Calculated properties

According to SevenNet-l3i5 (machine-learned potential), CdPb₂Se₃ (P-3m1, no. 164) (in the unit cell of MgPb₂Se₃) has a lowest optical phonon at the zone centre (negative if imaginary) of 42.24 cm⁻¹.
At the DFT-PBEsol level, ThNBr (P4/nmm, no. 129) ((001) biaxial strain, ε = -1.5%) (remark: doubtful: it relaxed to a cell whose proportions differ from the given one's by over 8%) shows a lowest optical phonon at the zone centre (negative if imaginary) of 80.14 cm⁻¹.